Task: estimate the DFT-PBEsol result for Li substituting for Cu (4-fold site) in Ba2Cu3O5 in C2/m (1 in 15).
Answer: average DOS within approximately ±0.4 eV of the Fermi level 0.417 states/eV per atom

Q: What does MN15-L give for Pt incorporated on the Sn sublattice in D019 Fe₃Sn (1 of 6 replaced)?
A: The average DOS within approximately ±0.4 eV of the Fermi level is 0.641 states/eV per atom, the spin polarization near the Fermi level is -54.02 % and the largest atomic spin magnetic moment is 2.961 μ_B.

Q: What does AM05 give for a neutral Cu-on-Co antisite in CoCuAl₆ in Pmmm, orthorhombic (supercell of 32 atoms)?
A: The average DOS within approximately ±0.4 eV of the Fermi level is 0.434 states/eV per atom.

Task: estimate the DFT-PBEsol result for Y₂CrFe in R3m, rhombohedral.
Answer: average DOS within approximately ±0.4 eV of the Fermi level 1.161 states/eV per atom

Task: estimate the DFT-r2SCAN result for Rh2In5 in C2/m.
Answer: average DOS within approximately ±0.4 eV of the Fermi level 0.311 states/eV per atom

Q: What does r²SCAN+rVV10 give for Pt substituting for Pd (site 2 of 3) in Ba2Pd4SnSb3 in C222 (1 in 12)?
A: The average DOS within approximately ±0.4 eV of the Fermi level is 0.489 states/eV per atom.

Task: estimate the DFT-HSE06 result for a neutral Zn vacancy in BaSr2Zn in C2/m (32-atom cell).
Answer: average DOS within approximately ±0.4 eV of the Fermi level 0.894 states/eV per atom

Q: What does DFT-HSE06 give for Hf substituting for Mo in TiTaMoRu in F-43m (1 in 8)?
A: The average DOS within approximately ±0.4 eV of the Fermi level is 0.472 states/eV per atom.